First-principles data

When Si7AsH7 (#6) is calculated with HSE06, the computed band gap is 2.64 eV.
We ran DD-r2SCANH with spin-orbit coupling on LaTaF8 (#111) and found that its computed band gap is 9.57 eV.
When Na2HfF6 (#14) is calculated with HSE06, the computed band gap is 9.48 eV.
We ran DD-RSH-CAM with spin-orbit coupling on Rb2SeI2Cl4 (#87) and found that its computed band gap is 2.55 eV.
We ran HSE06 on ZnInGaTe4 (#82) and found that its computed band gap is 1.87 eV.
We ran HSE06 on TlCuSn4Te5 (#82) and found that its computed band gap is 0.66 eV.
When LiCa2BC2 (#136) is calculated with r²SCAN, the computed band gap is 0.81 eV.
We ran HSE06 with spin-orbit coupling on K2PtAs2 (#63) and found that its computed band gap is 0.97 eV.